Computed values

At the rev-vdW-DF2 level, the TS for inward diffusion of S into the stepped Ir(211) surface (S areal density 1.4 nm⁻², path endpoints: lowest-energy sites on the surface and up to 2.15 Å below it) (remark: the saddle leads to a state with a displaced host atom) shows a lower transverse-mode frequency of sulfur in the rigid-lattice approximation of 251 1/cm and a larger of the two sulfur normal-mode frequencies transverse to the reaction path with the host immobilized of 308 1/cm.
According to rev-vdW-DF2, the transition state for S penetration into the Ta(110) surface (S areal density 1.6 nm⁻², path endpoints: lowest-energy sites on the surface and up to 2.15 Å below it) (remark: the saddle leads to a state with a displaced host atom) has a lower transverse-mode frequency of sulfur in the rigid-lattice approximation of 298 1/cm and a larger of the two sulfur normal-mode frequencies transverse to the reaction path with the host immobilized of 429 1/cm.